Computed values

optB86b-vdW+SOC gives Pt4NiAg (P4/mmm) (spins ferromagnetic) a density of states within about 0.4 eV of the Fermi level of 1.182 states/eV per atom, a largest spin moment on one atom of 0.610 μB and a largest orbital moment on one atom, in size of 0.052 μB.